Simulation summary

According to r²SCAN with HSE06's shift, amorphous Ge42Ti27Nb19Hf12 oxide (remark: a learned potential made the glass) has a calculated Tauc gap of 4.57 eV and a refractive index at 633 nm of 1.981.

According to r²SCAN with HSE06's shift, amorphous Hf61Lu39 oxynitride with 50% N (remark: a learned potential made the glass) has a calculated Tauc gap of 3.15 eV and a refractive index at 633 nm of 2.439.

At the r²SCAN with HSE06's shift level, amorphous Si-B-Mg-O-N (cation ratio Si:B:Mg = 59:27:14, N/(N+O) = 0.06) (remark: a learned potential made the glass) shows a calculated Tauc gap of 6.40 eV and a refractive index at 633 nm of 1.535.

According to r²SCAN with HSE06's shift, amorphous P9Se51Te40 (remark: a learned potential made the glass; this method failed a lab check: Tauc gap, between like materials) has a calculated Tauc gap of 0.782 eV.

At the r²SCAN with HSE06's shift level, amorphous Si-B-O-N (cation ratio Si:B = 76:24, N/(N+O) = 0.5) (remark: a learned potential made the glass) shows a calculated Tauc gap of 5.17 eV and a refractive index at 633 nm of 1.760.

At the r²SCAN with HSE06's shift level, amorphous Al-Si-Y-O-N (cation ratio Al:Si:Y = 50:28:22, N/(N+O) = 0.2) (remark: a learned potential made the glass) shows a calculated Tauc gap of 5.07 eV and a refractive index at 633 nm of 1.799.

At the r²SCAN with HSE06's shift level, amorphous Si-O-N (N/(N+O) = 0.85) (remark: a learned potential made the glass) shows a calculated Tauc gap of 4.66 eV and a refractive index at 633 nm of 1.979.

At the r²SCAN with HSE06's shift level, amorphous Si88B12 oxynitride with 25% N (remark: a learned potential made the glass) shows a calculated Tauc gap of 5.28 eV and a refractive index at 633 nm of 1.600.

According to r²SCAN with HSE06's shift, amorphous Si50K30Al10B10 oxide (remark: a learned potential made the glass) has a calculated Tauc gap of 6.39 eV and a refractive index at 633 nm of 1.479.

According to r²SCAN with HSE06's shift, amorphous aluminum boron oxide (B/(Al+B) = 0.31) (remark: a learned potential made the glass) has a calculated Tauc gap of 6.30 eV and a refractive index at 633 nm of 1.619.

According to r²SCAN with HSE06's shift, amorphous Ge–Sb–Se (21 at.% Ge, 25 at.% Sb and 54 at.% Se) (remark: a learned potential made the glass; this method failed a lab check: Tauc gap, between like materials) has a calculated Tauc gap of 1.18 eV.

According to r²SCAN with HSE06's shift, amorphous Sb42Ge28Se30 (remark: a learned potential made the glass; this method failed a lab check: Tauc gap, between like materials) has a calculated Tauc gap of 0.264 eV.

According to r²SCAN with HSE06's shift, amorphous AlSiYBOx (Al:Si:Y:B = 45:25:25:5) (remark: a learned potential made the glass) has a calculated Tauc gap of 6.19 eV and a refractive index at 633 nm of 1.693.

According to r²SCAN with HSE06's shift, amorphous Si-Y-Mg-O-N (cation ratio Si:Y:Mg = 57:30:13, N/(N+O) = 0.55) (remark: a learned potential made the glass) has a calculated Tauc gap of 4.23 eV and a refractive index at 633 nm of 1.983.

According to r²SCAN with HSE06's shift, amorphous SiAlCaOx (Si:Al:Ca = 49:34:17) (remark: a learned potential made the glass) has a calculated Tauc gap of 6.57 eV and a refractive index at 633 nm of 1.572.

According to r²SCAN with HSE06's shift, amorphous ZnSiWOx (Zn:Si:W = 53:30:17) (remark: a learned potential made the glass) has a calculated Tauc gap of 4.27 eV and a refractive index at 633 nm of 1.776.

At the r²SCAN with HSE06's shift level, amorphous SiTeSe (atomic ratio Si:Te:Se = 25:50:25) (remark: a learned potential made the glass; this method failed a lab check: Tauc gap, between like materials) shows a calculated Tauc gap of 1.00 eV.

At the r²SCAN with HSE06's shift level, amorphous Si57Al27Zn16 oxide (remark: a learned potential made the glass) shows a calculated Tauc gap of 5.63 eV and a refractive index at 633 nm of 1.571.

According to r²SCAN with HSE06's shift, amorphous Ge–Te–S (17 at.% Ge, 33 at.% Te and 50 at.% S) (remark: a learned potential made the glass; this method failed a lab check: Tauc gap, between like materials) has a calculated Tauc gap of 1.14 eV.

At the r²SCAN with HSE06's shift level, amorphous TaTiPbOx (Ta:Ti:Pb = 50:37:13) (remark: a learned potential made the glass) shows a calculated Tauc gap of 4.11 eV and a refractive index at 633 nm of 2.245.

At the r²SCAN with HSE06's shift level, amorphous Sn–Ge–Te–Se (15 at.% Sn, 35 at.% Ge, 35 at.% Te and 15 at.% Se) (remark: a learned potential made the glass; this method failed a lab check: Tauc gap, between like materials) shows a calculated Tauc gap of 0.528 eV.

At the r²SCAN with HSE06's shift level, amorphous Si62Y22Al16 oxide (remark: a learned potential made the glass) shows a calculated Tauc gap of 6.46 eV and a refractive index at 633 nm of 1.624.

According to r²SCAN with HSE06's shift, amorphous Hf-Lu-O-N (cation ratio Hf:Lu = 90:10, N/(N+O) = 0.38) (remark: a learned potential made the glass) has a calculated Tauc gap of 3.57 eV and a refractive index at 633 nm of 2.350.

According to r²SCAN with HSE06's shift, amorphous Si-Ca-O-N (cation ratio Si:Ca = 94:6, N/(N+O) = 0.27) (remark: a learned potential made the glass) has a calculated Tauc gap of 5.54 eV and a refractive index at 633 nm of 1.617.